First-principles data

PET-OMat-S (machine-learned potential) predicts that orthorhombic C4Si3Ti in Amm2, #38 ((001) in-plane biaxial strain of -1%) has an average volume per atom of 11.1 Å^3/atom. DFT (r2SCAN) predicts that orthorhombic ordered Mg0.5Cd0.5S0.5Te0.5 in Pmm2, #25 ((001) in-plane biaxial strain of -3%) has a calculated bandgap energy of 1.33 eV. DFT-PBEsol predicts that monoclinic ordered BaLaTe0.5S1.5 in Cm, #8 has a compression modulus of 58 GPa. DFT-PBEsol predicts that cubic titanium gallium oxide Ti6Ga2O in Fm-3m, #225 has a calculated bandgap energy of 0.00 eV. DFT-PBEsol gives cubic Ti-Ru compound TiRu3 in Pm-3m, #221 an average volume per atom of 13.8 Å^3/atom. DFT-PBEsol gives orthorhombic Sr-Cd-Zn-Sn compound SrCdZn2Sn in Imm2, #44 a longitudinal acoustic velocity (polycrystalline average) of 3.546 km s⁻¹, a polycrystalline shear wave velocity of 1.885 km s⁻¹ and a Debye temperature from elastic constants of 220.8 K. hybrid DFT (HSE06) gives luzonite Ga0.75Al0.25As a calculated minimum direct band gap of 1.696 eV. Experimentally, Ga0.75Al0.25As (alloy, F-43m) has a band gap of 1.81 eV (film, 300 K, direct, reflectivity). DFT-PBEsol predicts that hexagonal BP2Ru3Ti3 in P-62m, #189 has a formation enthalpy of -1.01 eV atom⁻¹.